Simulation summary

With DD-PBE0 on HSE06 geometries, we obtain for S on O's site next to a vacancy of O in beta-Ga2O3 in C2/m (charge +1, spin 1/2, on the O site with 3 Ga at a mean 1.91 Å and the O site with 3 Ga at a mean 1.91 Å, about C1 symmetry, nucleus: O with 4 Ga at 1.92 to 2.08 Å, 4.23 Å from the atom with the most spin) (remark: this charge is never the stable one) a Fermi contact hyperfine coupling a_iso of ¹⁷O of -29.5 MHz, a ¹⁷O dipolar hyperfine coupling T (A∥ = a_iso + 2T) of -3.26 MHz, a ¹⁷O quadrupole coupling constant of -2.68 MHz and a Voronoi atomic spin population ρ of 0.024 electrons.

Calculations on a complex of substitutional S on the O site and an interstitial F atom in alpha-quartz silicon(IV) oxide in P3_221 (charge 0, spin 1/2, about C1 symmetry, nucleus: O with 2 Si at 1.60 to 1.61 Å, 2.65 Å from the atom with the most spin) with DD-PBE0 on HSE06 geometries yield a Fermi contact hyperfine coupling a_iso of ¹⁷O of -48.8 MHz, a ¹⁷O dipolar hyperfine coupling T (A∥ = a_iso + 2T) of -8.18 MHz, a ¹⁷O quadrupole coupling constant of -5.69 MHz and a Voronoi atomic spin population ρ of 0.056 electrons.

With PBEsol on HSE06 geometries, we obtain for a complex of substitutional Ta on the Hf site and an interstitial H atom in hafnium zirconate (HfZrO4) in Pc (polar orthorhombic phase, Hf and Zr in alternate (001) planes, charge -1, spin 1/2, about C1 symmetry, nucleus: O with 2 Zr at 2.05 to 2.16 Å, 1 Hf at 2.06 Å and 1 Ta at 2.75 Å, 2.75 Å from the atom with the most spin) a Fermi contact hyperfine coupling a_iso of ¹⁷O of -10.1 MHz, a ¹⁷O dipolar hyperfine coupling T (A∥ = a_iso + 2T) of -0.69 MHz, a ¹⁷O quadrupole coupling constant of -1.17 MHz and a Voronoi atomic spin population ρ of 0.010 electrons.

Calculations on a complex of substitutional N on the O site and substitutional Ta on the Zr site in monoclinic zirconium(IV) oxide (charge +1, spin 1/2, on the O site with 3 Zr at a mean 2.09 Å, about C1 symmetry, nucleus: O with 1 Ta at 1.93 Å and 2 Zr at 2.17 to 2.24 Å, 2.67 Å from the atom with the most spin) with hybrid DFT (HSE06) (remark: this charge is never the stable one) yield a Fermi contact hyperfine coupling a_iso of ¹⁷O of -15.1 MHz, a ¹⁷O dipolar hyperfine coupling T (A∥ = a_iso + 2T) of -9.86 MHz, a ¹⁷O quadrupole coupling constant of -1.54 MHz, an asymmetry parameter of the electric-field-gradient (EFG) tensor of 0.68, a Voronoi atomic spin population ρ of 0.058 electrons and a s-orbital spin population in the atom's PAW sphere of 0.002 electrons.

With r²SCAN on HSE06 geometries, we obtain for a complex of a vacant Al site and an interstitial H atom in theta-aluminum(III) oxide (charge 0, spin 1, on the Al site with 4 O at a mean 1.77 Å, about C1 symmetry, nucleus: O with 2 Al at 1.90 Å, with the most spin) (remark: in a test radical the isotropic part was over 25% off the all-electron value) a Fermi contact hyperfine coupling a_iso of ¹⁷O of -50.5 MHz and a ¹⁷O dipolar hyperfine coupling T (A∥ = a_iso + 2T) of -64.6 MHz.

With PBEsol on HSE06 geometries, we obtain for Mg on Hf's site next to Zr on Hf's site in monoclinic HfO2 in P21/c (charge -1, spin 1/2, about C1 symmetry, nucleus: O with 1 Zr at 1.97 Å, 1 Mg at 2.02 Å and 1 Hf at 2.07 Å, 2.77 Å from the atom with the most spin) (remark: this charge is never the stable one) a Fermi contact hyperfine coupling a_iso of ¹⁷O of -4.92 MHz, a ¹⁷O dipolar hyperfine coupling T (A∥ = a_iso + 2T) of -7.92 MHz, a ¹⁷O quadrupole coupling constant of 1.10 MHz and a Voronoi atomic spin population ρ of 0.051 electrons.

Calculations on a complex of substitutional N on the O site and substitutional Si on the Y site in bixbyite yttrium sesquioxide (charge -1, spin 1/2, on the Y site with 6 O at a mean 2.28 Å, about C1 symmetry, nucleus: O with 4 Y at 2.22 to 2.38 Å, 2.38 Å from the atom with the most spin) with PBEsol on HSE06 geometries (remark: this charge is never the stable one) yield a Fermi contact hyperfine coupling a_iso of ¹⁷O of -16.1 MHz, a ¹⁷O dipolar hyperfine coupling T (A∥ = a_iso + 2T) of -2.53 MHz, a ¹⁷O quadrupole coupling constant of -0.91 MHz and a Voronoi atomic spin population ρ of 0.054 electrons.

Calculations on substitutional Hg on the Sn site in cassiterite (tin(IV) oxide) (charge 0, spin 1, about D2h symmetry, nucleus: O with 2 Sn at 2.04 Å and 1 Hg at 2.13 Å, 2.13 Å from the atom with the most spin, mean of 2 alike) with hybrid DFT (HSE06) yield a Fermi contact hyperfine coupling a_iso of ¹⁷O of -36.4 MHz, a ¹⁷O dipolar hyperfine coupling T (A∥ = a_iso + 2T) of -17.6 MHz, a ¹⁷O quadrupole coupling constant of 8.53 MHz, an asymmetry parameter of the electric-field-gradient (EFG) tensor of 0.57, a Voronoi atomic spin population ρ of 0.206 electrons and a s-orbital spin population in the atom's PAW sphere of 0.010 electrons.

Calculations on a complex of substitutional Ga on the Ge site and substitutional Si on the Ge site in argutite (germanium(IV) oxide) (charge 0, spin 1/2, about Cs symmetry, nucleus: O with 1 Si at 1.83 Å and 2 Ge at 1.92 Å, 2.51 Å from the atom with the most spin, mean of 2 alike) with hybrid DFT (HSE06) yield a Fermi contact hyperfine coupling a_iso of ¹⁷O of -9.67 MHz, a ¹⁷O dipolar hyperfine coupling T (A∥ = a_iso + 2T) of -10.6 MHz, a ¹⁷O quadrupole coupling constant of 7.10 MHz, an asymmetry parameter of the electric-field-gradient (EFG) tensor of 0.18, a Voronoi atomic spin population ρ of 0.057 electrons and a s-orbital spin population in the atom's PAW sphere of 0.002 electrons.

Calculations on a complex of substitutional Al on the Mg site and substitutional Ti on the Mg site in periclase (magnesium monoxide) (charge 0, spin 3/2, about C2v symmetry, nucleus: O with 1 Al at 1.99 Å and 5 Mg at 2.09 to 2.22 Å, 4.63 Å from the atom with the most spin, mean of 2 alike) with r²SCAN on HSE06 geometries (remark: in a test radical the isotropic part was over 25% off the all-electron value) yield a Fermi contact hyperfine coupling a_iso of ¹⁷O of -4.67 MHz and a ¹⁷O dipolar hyperfine coupling T (A∥ = a_iso + 2T) of -0.11 MHz.

With DD-PBE0 on HSE06 geometries, we obtain for La on Zr's site next to Y on Zr's site in ZrSiO4 in I41/amd (charge 0, spin 1, about C1 symmetry, nucleus: O with 1 Si at 1.62 Å, 1 Zr at 2.17 Å and 1 Y at 2.62 Å, 6.99 Å from the atom with the most spin) (remark: the defect's images may have set the spin's place) a Fermi contact hyperfine coupling a_iso of ¹⁷O of -16.2 MHz, a ¹⁷O dipolar hyperfine coupling T (A∥ = a_iso + 2T) of -40.2 MHz, a ¹⁷O quadrupole coupling constant of -8.76 MHz and a Voronoi atomic spin population ρ of 0.491 electrons.

Calculations on substitutional W on the Ti site in tetragonal strontium titanium trioxide (charge +1, spin 1/2, about C1 symmetry, nucleus: O with 1 Ti at 1.95 Å, 1 W at 1.97 Å and 2 Sr at 2.74 to 2.76 Å, 1.97 Å from the atom with the most spin) with PBEsol on HSE06 geometries (remark: some of the distortion may be the host's own) yield a Fermi contact hyperfine coupling a_iso of ¹⁷O of 2.77 MHz, a ¹⁷O dipolar hyperfine coupling T (A∥ = a_iso + 2T) of -0.65 MHz, a ¹⁷O quadrupole coupling constant of -1.17 MHz and a Voronoi atomic spin population ρ of 0.015 electrons.

Calculations on a complex of substitutional N on the O site and substitutional S on the O site in wurtzite zinc monoxide (charge +2, spin 1/2, about C1 symmetry, nucleus: O with 4 Zn at 1.95 to 2.00 Å, 3.85 Å from the atom with the most spin) with DD-PBE0 on HSE06 geometries yield a Fermi contact hyperfine coupling a_iso of ¹⁷O of -13.7 MHz, a ¹⁷O dipolar hyperfine coupling T (A∥ = a_iso + 2T) of -6.60 MHz, a ¹⁷O quadrupole coupling constant of -1.04 MHz and a Voronoi atomic spin population ρ of 0.040 electrons.

Calculations on Y on Hf's site next to interstitial H in HfSiO4 in I41/amd (charge -1, spin 1/2, about C1 symmetry, nucleus: O with 1 Si at 1.65 Å and 2 Hf at 2.13 to 2.20 Å, 2.11 Å from the atom with the most spin) with r²SCAN on HSE06 geometries (remark: this charge is never the stable one; in a test radical the isotropic part was over 25% off the all-electron value) yield a Fermi contact hyperfine coupling a_iso of ¹⁷O of -35.0 MHz and a ¹⁷O dipolar hyperfine coupling T (A∥ = a_iso + 2T) of -9.25 MHz.